| crystal | space group | theory | superconducting temperature at other mu star (0.10) [K] | superconducting temperature at other mu star (0.16) [K] |
|---|---|---|---|---|
| CaIr2Ge2 | I4/mmm | PBEsol + spin-orbit coupling | 0.00 | 0.00 |
| YPd2Al | P6_3/mmc | DFT (r2SCAN) | 0.47 | 0.00 |
| Pt7Cu | Fm-3m | PBEsol + spin-orbit coupling | 0.48 | 0.00 |
| rhodium monotelluride | P6_3/mmc | PBEsol + spin-orbit coupling | 3.6 | 1.7 |
| CsCl-type CaPd | - | DFT (r2SCAN) | 0.00 | 0.00 |
| Sc4P3Se | Cmmm | DFT (r2SCAN) | 0.00 | 0.00 |
| Y3Au2 | P4/mbm | PBEsol + spin-orbit coupling | 0.54 | 0.11 |
| Sr2CuGa7 | P-4m2 | DFT (r2SCAN) | 2.1 | 0.86 |